Computed values

hydroxylated monoclinic HfO2(-111), with 2.3 terminal OH and 2.3 bridging OH per nm², reaction O-H* + HfCp(NMe2)3 → O-Hf(NMe2)3* + CpH (HfCp(NMe2)3 = (cyclopentadienyl)tris(dimethylamido)hafnium), 1.31 nm² cell
functional: r2SCAN+rVV10
remark: not checked against measurements; the gaseous product is hardly bound there
reaction energy to the adsorbed products, relative to the separated reactants: -1.58 eV

TiN (100), bare, reaction C5H9O2* + H2 → tBuCOOH + H* at a full inhibitor layer of pivalic acid (bound by tBuCOOH → C5H9O2* + ½ H2; 3.9 per nm²), lateral cell area: 1.78 nm²
functional: rev-vdW-DF2//r2SCAN+rVV10
remark: r2SCAN+rVV10 missed its lab check on layers' densities and losses; a higher saddle may lie on the way; the reference surface relaxed to a lower form
activation barrier from the adsorbed state: 1.87 eV
energy of the transition state with respect to the separated reactants: 1.70 eV

W (110), bare, (cyclopentadienyl)tris(dimethylamido)hafnium adsorbed on a full inhibitor layer of butyltrihydroxysilane (bound by Si(nBu)(OH)3 → SiC4H11O3* + ½ H2; 5.4 per nm²), lateral cell area: 1.48 nm²
functional: optB88-vdW//r2SCAN+rVV10
remark: not checked against measurements
molecular adsorption energy (negative if bound): -0.77 eV

hydroxylated hexagonal La2O3(0001), with 10.0 OH per nm², tricarbonyl(trimethylenemethane)ruthenium adsorbed, 1.20 nm² cell
functional: transition-state theory on HSE06-D3(BJ)//r2SCAN+rVV10
remark: not checked against measurements; includes a rearrangement of the surface; the slab has a lower form; the surface has many forms, and lower ones may exist
activation energy of non-dissociative desorption at 250 °C (Arrhenius): 0.82 eV
log10 of the molecular desorption rate constant in s⁻¹ at 150 °C: 7.4
log10 of the molecular desorption rate constant in s⁻¹ at 250 °C: 9.3
log10 of the molecular desorption rate constant in s⁻¹ at 350 °C: 10.5
log10 of the molecular desorption rate constant in s⁻¹ at 450 °C: 11.4

wurtzite ZnO(0001) surface hydroxylated with 5.6 OH/nm² at bridging sites, reaction Ru(dmbd)(CO)3 → Ru(dmbd)(CO)2* + CO (Ru(dmbd)(CO)3 = tricarbonyl(2,3-dimethylbutadiene)ruthenium), lateral cell area 1.08 nm², under 10 Pa of gas
functional: transition-state theory on rev-vdW-DF2//r2SCAN+rVV10
remark: this method missed its lab check on sticking probabilities; a lower, reacted state exists; the polar slab has an unscreened field
log10(r_net / s⁻¹) per site at 150 °C, competing reactions neglected: -11.2
log10(r_net / s⁻¹) per site at 250 °C, competing reactions neglected: -9.4
log10(r_net / s⁻¹) per site at 350 °C, competing reactions neglected: -8.2
log10(r_net / s⁻¹) per site at 450 °C, competing reactions neglected: -7.3

amorphous SiO2 with 4.1 OH per nm², bis(N,N'-diisopropylacetamidinato)manganese adsorbed, 1.45 nm² cell, gas at 10 Pa
functional: transition-state theory on ωB97M-V//r2SCAN+rVV10
remark: not checked against measurements; one patch of a glass that a learned potential made; the slab has a lower form
log10 of the equilibrium fractional coverage of the molecular (non-dissociated) precursor state at 250 °C, ignoring its reactions: -0.2

Mo (110), bare, H2 adsorbed on a full inhibitor layer of N,N-dimethylaniline (bound by PhNMe2 → C8H10N* + ½ H2; 2.0 per nm²), lateral cell area: 1.54 nm²
functional: r2SCAN+rVV10
Δμz of the cell on adsorption, with z along the outward normal and positive meaning positive end outward: 0.01 e Å
adsorbate-induced work function shift: 0.00 eV
zero-point energy (ZPE) contribution to the adsorption energy: 0.04 eV
adsorption entropy ΔS_ads at 250 °C and 1 bar, harmonic approximation: -62 J/(mol K)

Ru (0001), bare, H2 adsorbed on a full inhibitor layer of (diethylamino)trimethylsilane (bound by SiMe3(NEt2) → SiC7H18N* + ½ H2; 1.9 per nm²), lateral cell area 1.57 nm², under 10 Pa of gas
functional: transition-state theory on rev-vdW-DF2//r2SCAN+rVV10
remark: r2SCAN+rVV10 missed its lab check on layers' densities and losses; includes a rearrangement of the surface; the adsorbed molecule has a nearly broken bond
log10 of the equilibrium fractional coverage of the molecular (non-dissociated) precursor state at 250 °C, ignoring its reactions: -10.2

amorphous Si3N4 with 4.3 NH2 and 4.3 NH per nm², reaction [C8H17O3P]H* + Ru(EtCp)2 → [C8H17O3P]Ru(EtCp)* + EtCpH (Ru(EtCp)2 = bis(ethylcyclopentadienyl)ruthenium) at a full inhibitor layer of octylphosphonic acid (bound by OctPO3H2 + NH2* → PC8H18O3* + NH3; 4.3 per nm²), 1.16 nm² cell, gas at 10 Pa
functional: transition-state theory on optB88-vdW//r2SCAN+rVV10
remark: not checked against measurements; from a constrained structure, not a true saddle; its edge-sharing tetrahedra may be unusually reactive; one patch of a glass that a learned potential made; the slab has a lower form; with estimated vibrations
Arrhenius Ea of the reaction from the adsorbed state at 250 °C: 7.67 eV
log10 of the first-order rate constant for reaction of the adsorbed species, in s⁻¹, at 250 °C: -61.0
lg of the reactive collision probability at the surface at 250 °C: -72.4

bare Cu(111), bis(ethylcyclopentadienyl)ruthenium adsorbed on a full inhibitor layer of imidazole (bound by imidazole → C3H3N2* + ½ H2; 6.1 per nm²), less one molecule per cell,, 1.48 nm² cell
functional: transition-state theory on r2SCAN+rVV10
remark: not checked against measurements; with estimated vibrations
activation energy of non-dissociative desorption at 250 °C (Arrhenius): 0.67 eV
lg(A/s⁻¹) for desorption of the undissociated molecule, T = 250 °C: 18.2
log10 of the molecular desorption rate constant in s⁻¹ at 150 °C: 10.2
log10 of the molecular desorption rate constant in s⁻¹ at 250 °C: 11.8
log10 of the molecular desorption rate constant in s⁻¹ at 350 °C: 12.8

OH-terminated amorphous Al2O3 (7.2 OH nm⁻²), reaction MoCl5 → MoCl4* + Cl* at a full inhibitor layer of phenylphosphonic acid (bound by PhPO3H2 + OH* → PC6H6O3* + H2O; 3.6 per nm²), lateral cell area: 1.11 nm²
functional: r2SCAN+rVV10
remark: not checked against measurements; a higher saddle may lie on the way; an unconfirmed saddle; one patch of a glass that a learned potential made; the slab has a lower form
energy of the transition state with respect to the separated reactants: 1.88 eV
activation barrier from the adsorbed state: 2.84 eV
change in transition-state energy due to the inhibitor (inhibited − uninhibited, most favorable site on each): 3.64 eV

Co (0001), bare, reaction Ru(tmm)(CO)3 → C7H5O3Ru* + H* (by C-H scission; Ru(tmm)(CO)3 = tricarbonyl(trimethylenemethane)ruthenium) at a full inhibitor layer of butylphosphonic acid (bound by BuPO3H2 → PC4H10O3* + ½ H2; 5.4 per nm²), lateral cell area 1.47 nm², under 10 Pa of gas
functional: transition-state theory on optB88-vdW//r2SCAN+rVV10
remark: not checked against measurements; from a constrained structure, not a true saddle; the inhibitors move aside, over an unknown barrier; with estimated vibrations
log10 of the first-order rate constant for reaction of the adsorbed species, in s⁻¹, at 250 °C: -63.9